Calculated properties

formula & space group & case & method & remark & E$_f$ [eV] \\
\hline
Ca$_2$HfPt$_7$P$_3$ & I-4m2, no. 119 & Hf$_{\mathrm{Ca}}^{0}$, 26-atom host supercell, chemical potentials taken from the elemental phases & HSE & doubtful: it includes the strain energy of another functional's geometry & 1.19 \\
RuPdSi$_4$ & R-3m, no. 166 & V$_{\mathrm{Ru}}^{0}$, 24-atom host supercell, chemical potentials taken from the elemental phases & PET-MAD-S 1.6 (machine-learned potential) & - & 2.13 \\
HgZn$_5$Se$_6$ & R3, no. 146 & Hg$_{\mathrm{Se}}^{0}$ (site 3 of 4), 24-atom host supercell, chemical potentials taken from the elemental phases & GGA-PBEsol & - & 3.61 \\
RbNaAgSb & P2$_1$/m, no. 11 & Ag$_{\mathrm{Sb}}^{0}$, 32-atom host supercell, chemical potentials taken from the elemental phases & GGA-PBEsol & - & 2.57 \\
Zr$_3$InCN & P-3m1, no. 164 & V$_{\mathrm{Zr}}^{0}$ (next to 3 C), 36-atom host supercell, chemical potentials taken from the elemental phases & r2SCAN+D3(BJ)-ATM & - & 5.48 \\
CsRb$_4$F$_5$ & C2/m, no. 12 & Cs$_{\mathrm{Rb}}^{0}$ (site 2 of 2), 30-atom host supercell, chemical potentials taken from the elemental phases & HSE & - & 0.09 \\
Y$_2$PdGa & Fm-3m, no. 225 & V$_{\mathrm{Pd}}^{0}$, 32-atom host supercell, chemical potentials taken from the elemental phases & MACE-MPA-0 (machine-learned potential) & - & 2.00 \\
GaBNP & - & V$_{\mathrm{N}}^{0}$ in a sheet, 32-atom host supercell, chemical potentials taken from the elemental phases & GGA-PBEsol & - & 3.53 \\
GaAl2As3 & Cmc21 & neutral As vacancy (next to 3 Al and 1 Ga), 72-atom cell, from the pure elements & HSE & doubtful: it includes the strain energy of another functional's geometry & 4.29 \\
CaPtP & Pmc21 & neutral B interstitial, 24-atom cell, from the pure elements & r2SCAN-L & doubtful: it includes the strain energy of another functional's geometry & 2.42 \\
KCu$_2$TaSe$_4$ & Pm, no. 6 & Ta$_{\mathrm{Cu}}^{0}$ (site 2 of 2), 32-atom host supercell, chemical potentials taken from the elemental phases & PET-MAD-S 1.6 (machine-learned potential) & - & 1.12 \\
In$_5$Ga$_3$Se$_4$S$_4$ & P1, no. 1 & S$_{\mathrm{Se}}^{0}$ (site 3 of 4), 32-atom host supercell, chemical potentials taken from the elemental phases & r2SCAN+D3(BJ)-ATM & - & -0.26 \\
K$_4$H$_3$Cl & Cmmm, no. 65 & V$_{\mathrm{K}}^{0}$ (next to 1 Cl and 5 H), 48-atom host supercell, chemical potentials taken from the elemental phases & MACE-MPA-0 (machine-learned potential) & - & 0.70 \\
Ag$_7$Cu$_2$ & C2/m, no. 12 & B$_{\mathrm{i}}^{0}$, Cu-rich case, periodic cell with 36 atoms & vdW-DF2 & doubtful: it includes the strain energy of another functional's geometry & 2.71 \\
ordered Ba0.5Sr0.5SeO3 & R-3 & neutral point defect O_i, 30-atom supercell, referenced to the pure elements & GGA-PBEsol & - & -0.75 \\
LiLa2RuO6 & P21/c & neutral Li-on-La antisite, 40-atom cell, from the pure elements & HSE & not the ground state; doubtful: it includes the strain energy of another functional's geometry & 8.64 \\
Ta$_2$Pd$_9$Te & P4/mmm, no. 123 & Pd$_{\mathrm{Ta}}^{0}$, 24-atom host supercell, chemical potentials taken from the elemental phases & MACE-MPA-0 (machine-learned potential) & - & 0.78 \\
K$_2$YSbS$_4$ & P2/m, no. 10 & Sb$_{\mathrm{S}}^{0}$ (next to 2 Sb and 1 Y), 32-atom host supercell, chemical potentials taken from the elemental phases & r2SCAN+D3(BJ) & - & 3.14 \\
Ni$_2$AgTe$_3$ & P-3m1, no. 164 & Ni$_{\mathrm{i}}^{0}$, 36-atom host supercell, chemical potentials taken from the elemental phases & MACE-MPA-0 (machine-learned potential) & - & -0.11 \\
SrLaIr$_4$Ge$_4$ & P4/mmm, no. 123 & V$_{\mathrm{Ge}}^{0}$ (site 1 of 2), 30-atom host supercell, chemical potentials taken from the elemental phases & r2SCAN+SOC & doubtful: it includes the strain energy of another functional's geometry & 2.59 \\
Ga$_3$AlPAs$_3$ & Pmm2, no. 25 & P$_{\mathrm{Al}}^{0}$, 32-atom host supercell, chemical potentials taken from the elemental phases & GGA-PBEsol & - & 2.73 \\
Mg2HfSnO6 & R3 & neutral Sn-on-Hf antisite, 40-atom cell, from the pure elements & HSE & doubtful & 5.69 \\
KCd$_4$As$_3$ & R-3m, no. 166 & V$_{\mathrm{K}}^{0}$, 32-atom host supercell, chemical potentials taken from the elemental phases & MACE-MPA-0 (machine-learned potential) & - & 1.80 \\
Ga$_8$TeSe$_6$S & P3m1, no. 156 & V$_{\mathrm{Ga}}^{0}$ (site 6 of 8), 48-atom host supercell, chemical potentials taken from the elemental phases & LDA & doubtful: it includes the strain energy of another functional's geometry & 1.34 \\
MgZr$_2$Al & P4/mmm, no. 123 & V$_{\mathrm{Al}}^{0}$, 36-atom host supercell, chemical potentials taken from the elemental phases & HSE & doubtful: it includes the strain energy of another functional's geometry & 3.52 \\
HfTaV2Ge2 & P4mm & neutral Hf vacancy, 24-atom cell, from the pure elements & GGA-PBEsol & - & 3.62 \\
CdIn2GeO6 & R3 & neutral H interstitial, 40-atom cell, from the pure elements & SOGGA & doubtful: it includes the strain energy of another functional's geometry & 0.31 \\
La$_2$Pt$_3$Al$_4$Sn & P-4m2, no. 115 & V$_{\mathrm{Al}}^{0}$ (site 3 of 3), 30-atom host supercell, chemical potentials taken from the elemental phases & optPBE-vdW & doubtful: it includes the strain energy of another functional's geometry & 0.76 \\
ZrTa$_5$Mo$_6$ & C2/m, no. 12 & V$_{\mathrm{Ta}}^{0}$ (site 3 of 3), 24-atom host supercell, chemical potentials taken from the elemental phases & SevenNet-l3i5 (machine-learned potential) & - & 3.29 \\
In$_5$Al$_3$As$_8$ & Cm, no. 8 & V$_{\mathrm{In}}^{0}$ (site 2 of 5), 32-atom host supercell, chemical potentials taken from the elemental phases & GGA-PBEsol & doubtful & 3.13 \\
MgZr$_3$N & Cmcm, no. 63 & V$_{\mathrm{Zr}}^{0}$ (15-fold site), 30-atom host supercell, chemical potentials taken from the elemental phases & GGA-PBEsol & - & 3.58 \\
MgTl$_2$SnS$_4$ & I-42m, no. 121 & V$_{\mathrm{Sn}}^{0}$, 32-atom host supercell, chemical potentials taken from the elemental phases & GGA-PBEsol & doubtful: the cell's symmetry or starting geometry may have kept it from a lower structure & 5.22 \\